First-principles data

According to HSE06 hybrid DFT, ScCrO3 (Pnma) (remark: not the ground state) has a mean atomic volume of 9.9 Å3/atom.

At the BEEF-vdW level, the (010) surface of Ru2CuAl3 (Cmmm) (18.7 Å film) shows an E_vac − E_F of 4.92 eV.

At the WC level, Co substituting for Pt in pyrite-type PtP2 (Pa-3) (1 in 8) (remark: doubtful: it includes the strain energy of another functional's geometry) shows an energy of substitution of 0.87 eV.

According to DFT-LDA, Zr3Co3ZnHg2 (No. 38) has a net spin moment of 0.01 μB/atom.

According to DFT-LDA, Cs2SnCl6 (P-3m1) (remark: doubtful: it includes the strain energy of another functional's geometry) has an E_form of -1.69 eV per atom.

According to r2SCAN meta-GGA, a neutral Ni-site vacancy (4-fold site) in Zr2CoNi3Si4 (No. 115) (supercell of 40 atoms) has a mean density of states in a window of roughly ±0.4 eV centred on E_F of 0.387 states/eV per atom, an electron spin polarization in an energy window around E_F of 2.77 %, a total spin magnetic moment of the cell of 2.804 μB and a largest single-site spin moment (m_max) of 0.673 μB.

At the r²SCAN+D3(BJ)-ATM level, C at the N position in Y2NO (No. 166) (1/7 substitution) shows an energy of substitution of 2.20 eV.

According to r²SCAN+rVV10, TiTa2Ge3Si3 (C2) (remark: doubtful: it includes the strain energy of another functional's geometry) has an E_form of -0.38 eV per atom.

At the r2SCAN meta-GGA level, Mg2LaZn4 (I4/mmm) shows a mean density of states in a window of roughly ±0.4 eV centred on E_F of 0.429 states/eV per atom.

According to r²SCAN+D3(BJ)-ATM, a neutral Zn-on-Cd antisite in CdZn2S3 (No. 44) (pure-element reservoirs, 30-atom supercell) has a ΔE_f of -0.29 eV.

At the HSE06 hybrid DFT level, LaPdIn(10-10) surface (No. 189) (19.7 Å thick layer) (remark: doubtful: it includes the strain energy of another functional's geometry) shows a specific surface energy of 1.10 J m-2.

According to r2SCAN meta-GGA, Ni3AgSn2Bi(010) surface (No. 8) (4.2 Å thick layer) has a mean nearest-neighbour (NN) spacing of 2.474 Å, a height difference between the highest and lowest nuclei in the film of 3.264 Å and a shortest interatomic distance of 2.340 Å.

At the HSE06 hybrid DFT level, the (010) surface of Sc5ZrRh6 (Cmmm) (20.2 Å film) shows a mean density of states in a window of roughly ±0.2 eV centred on E_F of 0.460 states/eV per atom.

At the DFT-LDA level, the (010) surface of BaScAuSe3 (P21/m) (10.2 Å film) (remark: doubtful: it includes the strain energy of another functional's geometry) shows a specific surface energy of 0.67 J m-2.

According to r²SCAN+SOC, W at the Sc position in ScZrRh2 (No. 123) (1/8 substitution) has a mean density of states in a window of roughly ±0.4 eV centred on E_F of 0.632 states/eV per atom.

At the DFT (PBEsol) level, a neutral Au-site vacancy in Y2Au2In (No. 127) (pure-element reservoirs, 30-atom supercell) shows a ΔE_f of 1.79 eV.